Simulation summary

formula	space group	case	method	remark	surface energy σ [J/m^2]
PtSnTe(1 0 0) surface	Pca21, orthorhombic	13.0-Å-thick slab	optB88-vdW	doubtful: it includes the strain energy of another functional's geometry	1.02
Ta2Mo3(1 1 0) surface	P4/mmm, tetragonal	4.5-Å-thick slab	r2SCAN	-	2.99
B4P2AsSb(0 1 0) surface	Cm, monoclinic	5.0-Å-thick slab	r2SCAN	doubtful: the cell isn't fully relaxed	1.47
Sc2BiO(1 0 0) surface	P4/nmm, tetragonal	10.5-Å-thick slab	mBEEF	doubtful: it includes the strain energy of another functional's geometry	0.93
BeAs2(1 0 0) surface	P21/c, monoclinic	8.4-Å-thick slab	PBEsol+D3(BJ)	doubtful: it includes the strain energy of another functional's geometry	0.96
BaPdSi(0 0 1) surface	P213, cubic	13.3-Å-thick slab	MACE-MPA-0 (machine-learned potential)	-	0.79
HfTa5W6(0 0 1) surface	Immm, orthorhombic	20.5-Å-thick slab	r2SCAN+SOC	doubtful: it includes the strain energy of another functional's geometry	3.09
TiPdAl(10-10) surface	P63/mmc, hexagonal	15.4-Å-thick slab	r2SCAN	-	2.06
MoRh(1 1 0) surface	P4/mmm, tetragonal	7.7-Å-thick slab	MS0	doubtful: it includes the strain energy of another functional's geometry	3.18
MgCd2Zn2S5(0 1 0) surface	Cm, monoclinic	5.9-Å-thick slab	PBEsol	-	0.52
YScIrNi(1 1 0) surface	F-43m, cubic	4.6-Å-thick slab	HISS	doubtful: it includes the strain energy of another functional's geometry	1.26
NiTi martensite(1 0 0) surface	-	5.6-Å-thick slab	LDA	doubtful: it includes the strain energy of another functional's geometry	2.46
PdAuAg4(1 0 0) surface	C2/m, monoclinic	12.8-Å-thick slab	r2SCAN	-	1.10
FeCo5Ni12	Cmmm	(100) surface, 10.4 Å film	r2SCAN	-	2.57
Ge2SbTe4(1 1 0) surface	C2/m, monoclinic	11.6-Å-thick slab	HSE06	doubtful: it includes the strain energy of another functional's geometry	0.14
Fe4RhPd4	I4/mmm	(110) surface, 11.2 Å film	PBEsol	-	2.33
TiTaWAl(1 1 0) surface	P4mm, tetragonal	11.5-Å-thick slab	WC	doubtful: it includes the strain energy of another functional's geometry	2.46
MgAu3Zn4	C2/m	(010) surface, 3.6 Å film	PBEsol	-	1.13
NiCu2(0001) surface	P-3m1, trigonal	12.2-Å-thick slab	EAM (force field)	-	2.05
Ag2CuSnTe4(1 0 0) surface	I-42m, tetragonal	6.1-Å-thick slab	PBEsol	-	0.48
La2Ni2Zn(1 0 0) surface	Immm, orthorhombic	4.3-Å-thick slab	HSE12s+SOC	doubtful: it includes the strain energy of another functional's geometry	0.90
SrIrNiZn(11-20) surface	R3m, rhombohedral	6.3-Å-thick slab	PBEsol	-	1.50
K2CdSnS4(1 0 0) surface	I-4, tetragonal	14.5-Å-thick slab	r2SCAN	-	0.25
Fe5Sn	P-3m1	(10-10) surface, 7.1 Å film	HISS	doubtful: it includes the strain energy of another functional's geometry	1.70
Cs2TaBr6	Fm-3m	(110) surface, 7.5 Å film	SOGGA	doubtful: it includes the strain energy of another functional's geometry	0.10
TaNbMo2(0 1 0) surface	Cmm2, orthorhombic	9.2-Å-thick slab	MACE-MPA-0 (machine-learned potential)	-	2.55
Hf6CuAs2(10-10) surface	P-62m, hexagonal	12.7-Å-thick slab	HSE06	doubtful: it includes the strain energy of another functional's geometry	1.83
marcasite-type platinum dibismuthide(1 0 0) surface	-	11.2-Å-thick slab	r2SCAN	-	1.00
MoRu6Al5(0 0 1) surface	Immm, orthorhombic	12.7-Å-thick slab	HSE06	doubtful: it includes the strain energy of another functional's geometry	2.50
K3BiO4(0 1 0) surface	P-1, triclinic	12.3-Å-thick slab	PBEsol	-	0.51
AgCuNiSn(10-10) surface	R-3m, rhombohedral	5.0-Å-thick slab	LDA	doubtful: it includes the strain energy of another functional's geometry	1.33
EuGa4(1 0 0) surface	I4/mmm, tetragonal	6.5-Å-thick slab	SevenNet-0 (machine-learned potential)	-	0.56